Formula & Case & Theory & Remark & Result \\
\hline
amorphous Si3N4 with 4.3 NH2 and 4.3 NH per 100 Å² of surface & reaction N-H* + Hf(OiPr)4 → N-Hf(OiPr)3* + iPrOH (Hf(OiPr)4 = tetraisopropoxohafnium) at a full inhibitor layer of acetylacetone (enol) (bound by Hacac + NH2* → C5H7O2* + NH3; 3.4 per nm²), 1.16 nm² cell, gas at 10 Pa & transition-state theory on r2SCAN+rVV10 & not checked against measurements; from a constrained structure, not a true saddle; its edge-sharing tetrahedra may be unusually reactive; one patch of a glass that a learned potential made; the slab has a lower form; with estimated vibrations & log10 of the reaction probability per surface collision at 250 °C -48.7 \\
bare W(110) & reaction [C2H3O2]* + WCl5 → Cl* + [C2H3O2]WCl4* at a full inhibitor layer of acetic acid (bound by AcOH → C2H3O2* + ½ H2; 7.4 per nm²), 1.48 nm² cell & r2SCAN+rVV10 & not checked against measurements; from a constrained structure, not a true saddle; the adsorbed precursor is ionized, so this holds only at about one per cell & activation energy from the adsorbed state 4.00 eV \\
a-InGaZnO4 (low density, 5.53 g/cc) & O atom (neighbours Ga at 1.92 Å (which has 3 O), Zn at 1.99 Å (4 O), Zn at 2.13 Å (4 O), In at 2.25 Å (4 O); 2.93 Å from the defect) at an O vacancy holding one H (charge 0; as H on metal; the missing O was bonded to 2 In and 1 Ga; nearest metals Ga at 1.7 Å, In at 2.6 Å, Ga at 2.9 Å, Zn at 3.2 Å and Ga at 3.5 Å) & r2SCAN meta-GGA & a learned potential made the glass; it may ionize in a larger cell; this form is never the stable one in HSE06 & s-orbital spin population in the atom's PAW sphere 0.011 electrons; p-orbital spin population in the atom's PAW sphere 0.052 electrons \\
gas-phase reaction Fe(C6H6)(dmbd) → Fe(dmbd) + C6H6 & dmbd: 2,3-dimethylbutadiene & PBE0-D3(BJ) & - & r_min(Fe–C), leaving ligand, reactant 2.055 angstrom; largest Fe-C separation between the centre and the leaving ligand in the reactant 2.076 angstrom; total Wiberg-Mayer bond order to the leaving ligand 1.82; Bader charge of the leaving ligand in the reactant -0.24 e; vertical electronic dissociation energy (unrelaxed fragments) 240 kJ mol⁻¹ \\
amorphous In-Ga-Zn oxide (In:Ga:Zn = 10:1:1) & O atom (neighbours In at 2.16 Å (which has 6 O), In at 2.19 Å (5 O), In at 2.21 Å (5 O), In at 2.41 Å (6 O); 1.77 Å from the defect) at an O vacancy (charge +2; the missing O was bonded to 3 In; nearest metals In at 1.7 Å, In at 2.3 Å, In at 2.4 Å, In at 3.1 Å and In at 3.3 Å) & r2SCAN ΔSCF & not checked against measurements; a learned potential made the glass; includes a lasting rearrangement of the glass; without the cell's charged background, about 0.2 eV higher per unit of positive charge & O 1s chemical shift in binding energy, referenced to the average of all O sites in the defect-free film 0.26 eV \\
reaction (EtCp)* → cyclo[C(CHCH3)CHCHCHCH]* + H* on Ni-terminated δ-Ni2Si(100) (axes b < a < c) & - & harmonic transition-state theory on rev-vdW-DF2 & this method missed its lab check on barriers & lg(k_fwd/s⁻¹) at 200 °C 8.4; lg(k_fwd/s⁻¹) at 300 °C 9.2; lg(k_fwd/s⁻¹) at 400 °C 9.7; log10(k_rev/s⁻¹) at 300 °C, per site at unit coverages 7.4 \\
a-HfO2 slab with 6.7 surface OH per nm² & reaction O-H* + Hf(NMe2)4 → O-Hf(NMe2)3* + HNMe2 (Hf(NMe2)4 = tetrakis(dimethylamido)hafnium) at a full inhibitor layer of (dimethylamino)trimethylsilane (bound by SiMe3(NMe2) + H* → SiC3H9* + C2H7N; 2.5 per nm²), less one molecule per cell,, 1.19 nm² cell & HSE06-D3(BJ)//r2SCAN+rVV10 & not checked against measurements; from a constrained structure, not a true saddle; one patch of a glass that a learned potential made & apparent activation energy relative to the separated reactants -1.22 eV; transition-state energy difference between the inhibited and uninhibited surfaces (inhibited − uninhibited, each at its best site) 0.84 eV \\
BF3 adsorbed on Ir(111), with a quarter layer of O in fcc hollows (2×2) & coverage 0.98 per nm², intact & vdW-DF2 & not checked against measurements; a bond of the surface opens & energy of adsorption, negative when adsorption is favorable 0.00 eV \\